DFT results

crystal & space group & method & remark & energy of formation [eV/atom] \\
\hline
hexagonal In2LaNi4Sc & No. 187 & PBEsol & - & -0.38 \\
monoclinic Al4S3Se3 & No. 8 & r²SCAN+D4 & doubtful: it includes the strain energy of another functional's geometry & -1.12 \\
Ti5VAu2 & P-4m2 & HSE06 & - & -0.31 \\
tetragonal CuSn3Sr & No. 107 & MACE-MPA-0 (machine-learned potential) & - & -0.34 \\
tetragonal Au4Co3 & No. 139 & PBEsol & - & 0.16 \\
triclinic Bi2Hg3I2 & No. 2 & LDA & doubtful: it includes the strain energy of another functional's geometry & -0.21 \\
tetragonal IrLaSb & No. 109 & r²SCAN+rVV10+SOC & doubtful: it includes the strain energy of another functional's geometry & -0.94 \\
CaNiZnAl2 & I4mm & HSE06 & - & -0.35 \\
rhombohedral InO6Y3 & No. 146 & r2SCAN & - & -3.32 \\
orthorhombic Ba2Cd3Ge4Mg & No. 21 & PBEsol & - & -0.43 \\
trigonal N2SeZr2 & No. 164 & WC & doubtful: it includes the strain energy of another functional's geometry & -1.75 \\
monoclinic Al2Ga2N3Sb & No. 8 & rSCAN & doubtful: it includes the strain energy of another functional's geometry & -0.44 \\
hexagonal Mg3O4Zn & No. 187 & HSE06 & - & -2.47 \\
rhombohedral BTe & No. 166 & HSE06+D3(BJ) & doubtful: it includes the strain energy of another functional's geometry & 0.14 \\
orthorhombic As2Bi2KRb3Sr4 & No. 44 & HSE06 & - & -0.82 \\
hexagonal GaHfPt & No. 187 & PBEsol & - & -0.89 \\
tetragonal Cl2CrO2Sr2 & No. 139 & r²SCAN-L & not the ground state; doubtful: it includes the strain energy of another functional's geometry & -2.54 \\
rhombohedral AuNiYZn & No. 160 & vdW-DF-C09 & - & -0.47 \\
triclinic Ga3I4InTe4 & No. 1 & r²SCAN+D3(BJ) & - & -0.60 \\
tetragonal CuFSSr & No. 129 & r²SCAN+SOC & - & -2.32 \\
rhombohedral N2ScV & No. 166 & r2SCAN & - & -1.68 \\
monoclinic Pt3S2Se4 & No. 12 & r²SCAN+D3(BJ) & - & -0.46 \\
RbNa4CuO2Se & P4/mmm & PBEsol & - & -1.06 \\
rhombohedral LaPdZn2 & No. 160 & HSE06 & - & -0.61 \\